With PBEsol on r2SCAN geometries, we obtain for Ir at an Zr site in a-ZrB2 (averaged over sites) (remark: not checked against measurements; a learned potential made the glass; some hops don't start from their lowest state; sites were chosen for an easy hop of the host's atom) a migration energy for exchange with a neighbouring Zr vacancy of 1.53 eV.

Calculations on Cu at an Zr site in a-Zr61Ni39 (averaged over sites) with RPBE on r2SCAN geometries (remark: not checked against measurements; a learned potential made the glass; only 1 site gave a value; sites were chosen for an easy hop of the host's atom) yield a migration energy for exchange with a neighbouring Zr vacancy of 0.76 eV.